First-principles data

According to r2SCAN+rVV10, the band of the bend of OH bonded to Ga (mixed with the bend of OH bonded to two Zn; one mode per cell) at the reacting site before the step O-H* + O-SiH3* → (O)2SiH2* + H2 (earlier: SiH3(NiPr2) binds at O-H and loses NiPr2 as HNiPr2) on amorphous InGaZnO$_4$ with 6.9 OH/nm² (1.2 nm² supercell) (remark: one small patch, and a learned potential made the glass) has a share of the assigned vibration in the band of 64 %. According to r2SCAN+rVV10, the band of the Si-O stretch of OH bonded to Si (mixed with the bend of OH bonded to Si; motion of the slab's own bonds; the lower in wavenumber of 2 such; one mode per cell) at the reacting site before the step O-MoOCl3* + H → O-MoOCl2* + HCl (earlier: MoOCl4 binds at O-H and loses Cl as HCl) on α-cristobalite SiO2(101) with 4.9 single silanols per nm² (1.6 nm² cell) (remark: less sure, as it couples to atoms that were held) has a share of the assigned vibration in the band of 43 %.